DFT results

compound; symmetry; functional; result
In6Ga2Sn; C2/m, no. 12; r²SCAN; "ε_2^inter(0.5 eV) 207; ε_2^inter(0.75 eV) 119; ε_2^inter(1 eV) 74; ε_2^inter(1.25 eV) 58; ε_2^inter(1.5 eV) 38; ε_2^inter(2 eV) 17"
AgPtF6; C2/c; r²SCAN; "Pugh ratio (K/G) 3.60; longitudinal wave speed c_L 2.95 km/s; transverse speed of sound 1.33 km/s; Debye sound velocity v_D 1.50 km/s; Debye temperature (Θ_D) 188 K; minimal lattice thermal conductivity (k_min) 0.55 W/m·K"
La3NiIn5; P-62m, no. 189; r²SCAN; "In 5s PDOS per atom integrated over occupied states 1.1; centre of gravity of the occupied In 5s states with respect to the Fermi energy -5.66 eV; In 5p PDOS per atom integrated over occupied states 2.1; centre of gravity of the occupied In 5p states with respect to the Fermi energy -2.20 eV"
Cs2CdGeCl6; Fm-3m, no. 225; r2SCAN+rVV10 shifted to the HSE06 gap; "energy at which direct absorption first reaches 10 per micrometre 3.53 eV; absorption coefficient at 589 nm from direct transitions 0.00 per μm; ideal PCE at 0.5 μm absorber thickness (direct transitions only) 0.8 %"